Substitutional Hf on the Si site at the interstitial-type Frank partial dislocation in Si (Fd-3m) (Burgers vector 1/3⟨111⟩, line along ⟨110⟩, fault plane (111), core structure: 5/7 ring, with every atom fourfold, one defect per 15.4 Å of line) was studied in HSE06 on r2SCAN geometries (remark: the same calculation in r2SCAN missed its lab check), where its binding energy to the dislocation in charge state 0 (positive = attractive) equals 2.15 eV.

Within dielectric-dependent r2SCAN hybrid on r2SCAN geometries, interstitial O at the As core of the 90° Shockley partial in GaAs (F-43m) (Burgers vector 1/6⟨112⟩, line along ⟨110⟩, glide plane (111), core structure: glide set, with the double-period reconstruction, one defect per 16.0 Å of line) (remark: the same calculation in r2SCAN missed its lab check in Si) is found to have a binding energy to the dislocation in charge state 0 (positive = attractive) of 1.05 eV.

Substitutional Mg on the Si site at the Si-core 30° Shockley partial in the basal plane of SiC (P6$_{3}$mc) (4H polytype, Burgers vector 1/3⟨1-100⟩, line along ⟨11-20⟩, glide plane (0001), core structure: glide set, with its core atoms paired along the line, one defect per 12.3 Å of line) was studied in r2SCAN (remark: this method missed its lab check in Si), where its segregation energy to the dislocation with E$_{F}$ at VBM + 0.44 eV, sign chosen so that positive means attraction equals 2.58 eV and its segregation energy to the dislocation with E$_{F}$ at VBM + 2.44 eV, sign chosen so that positive means attraction equals 0.76 eV.